Simulation summary

At the rev-vdW-DF2 on r2SCAN+rVV10 geometries level, one CO2 molecule on free-standing monolayer H-phase MoS2 with a hole of one hexagonal ring (three Mo and three S columns) (remark: r2SCAN+rVV10 missed its lab check on the few such cases measured; the empty sheet may be in a higher spin state; one such state, which may not be the lowest) shows an energy relative to the free gas (chemisorbed) of -2.81 eV.

According to rev-vdW-DF2 on r2SCAN+rVV10 geometries, one Ar atom on a free-standing trigonal-prismatic (1H) MoS2 monolayer with one missing S in each face at the closest possible spacing (remark: r2SCAN+rVV10 missed its lab check on the few such cases measured; bonds of the sheet break open; new bonds form within the sheet; partly strain, at r2SCAN+rVV10's lattice constant) has an energy relative to the free gas (at the transition state for passing through) of 6.16 eV and a barrier to pass through the sheet from its physisorption well of 6.29 eV.

According to r2SCAN+rVV10, one He atom on free-standing monolayer 1H-MoS2 with a vacancy of one Mo and all its six S neighbours (remark: r2SCAN+rVV10 missed its lab check on the few such cases measured; the empty opening is metastable) has an energy relative to the free gas (at the transition state for passing through) of 0.42 eV and a barrier to pass through the sheet from its physisorption well of 0.44 eV.

According to HSE06-D3(BJ) on r2SCAN+rVV10 geometries, one Ne atom on free-standing monolayer 1H-WS2 with a vacancy of one W and three of its S neighbours (cut from the upper face) (remark: r2SCAN+rVV10 missed its lab check on the few such cases measured; the defect has reconstructed, with an atom moved to another site; partly strain, at r2SCAN+rVV10's lattice constant) has an energy relative to the free gas (at the transition state for passing through) of 2.74 eV and a barrier to pass through the sheet from its physisorption well on the upper side of 2.80 eV.

At the r2SCAN+rVV10 level, a single HF molecule on an intact free-standing monolayer of InSe (remark: r2SCAN+rVV10 missed its lab check on the few such cases measured; bonds of the sheet break open; the molecule splits and forms again on the way) shows an energy relative to the free gas (at the transition state for passing through) of 1.43 eV and a barrier to pass through the sheet from its physisorption well of 1.60 eV.

At the rev-vdW-DF2 on r2SCAN+rVV10 geometries level, one NO molecule on free-standing graphene with a hexagonal pore made by removing one C6 ring (remark: r2SCAN+rVV10 missed its lab check on the few such cases measured; one such state, which may not be the lowest) shows an energy relative to the free gas (dissociated and chemisorbed) of -8.50 eV.